According to evGW0@PBEsol, Cs3SbTe3 [No. 160] has a theoretical minimum direct energy gap of 2.431 eV. According to PBEsol, Ba2SnTe3 [No. 164] has an elastic constant C13 of 29.56 GPa, an elastic constant C33 of 53.11 GPa, an elastic constant C44 of 31.34 GPa, a Poisson's ratio (Voigt–Reuss–Hill average) of 0.277, a polycrystalline P-wave velocity of 3.298 km s⁻¹ and a polycrystalline transverse sound velocity of 1.833 km s⁻¹. According to MS2, Ti2Al [No. 194] has a cell volume per atom of 16.4 Å3/atom. At the r2SCAN level, D022 VAl3 [I4/mmm] (+0.8% uniaxial strain along [100]) shows a cell volume per atom of 14.5 Å3/atom. According to optB86b-vdW, CaAu2Si [No. 166] has a cell volume per atom of 20.8 Å3/atom. According to r2SCAN, ordered Ga0.4Sc0.6N [No. 160] has a lowest ω_opt(Γ) (< 0 if imaginary) of 57.69 cm^-1, a mean high-frequency relative permittivity of 6.152, an isotropically averaged refractive index n(λ → ∞) of 2.480 and a refractive index difference ne − no of -0.066. At the PBEsol level, CsRbK2O4 [No. 5] shows a mean high-frequency relative permittivity of 2.912 and an isotropically averaged refractive index n(λ → ∞) of 1.706. At the LDA level, lithium aluminum disulfide (LiAlS2) [No. 156] shows a formation energy of -1.35 eV/atom. According to PBEsol+DMFT, Sc2NiAl [No. 123] has a maximum dynamically screened moment of a d shell in the paramagnetic state of 0.092 Bohr magnetons, a highest instantaneous on-site magnetic moment of the d electrons of 1.030 Bohr magnetons and a quasiparticle mass renormalization of 1.129. According to mBEEF, ZrPt2In [No. 225] has a cell volume per atom of 17.7 Å3/atom. At the r2SCAN level, molybdenum monocarbide (MoC) [No. 63] (under 8 GPa) shows a lowest ω_opt(Γ) (< 0 if imaginary) of 135.6 cm^-1. At the r2SCAN level, CdZn2WAs4 [No. 121] (remark: without LO-TO splitting) shows a highest phonon wavenumber at q = 0 (without LO–TO splitting) of 272 cm^-1. At the r2SCAN level, FrRb2I2Br [Cm] shows a lowest ω_opt(Γ) (< 0 if imaginary) of 22.45 cm^-1, a mean high-frequency relative permittivity of 2.615 and an isotropically averaged refractive index n(λ → ∞) of 1.617. According to PET-OMat-S (machine-learned potential), Cs2CaZn2Se3S [No. 8] has a lowest ω_opt(Γ) (< 0 if imaginary) of 43.10 cm^-1. At the PBEsol level, Al2GeO [I-42d] shows an electronic DOS in a window of about ±0.2 eV centered on the Fermi energy of 0.087 states/eV per atom. According to HISS+SOC, TiTaAlC [No. 186] has a theoretical band gap of 0.00 eV.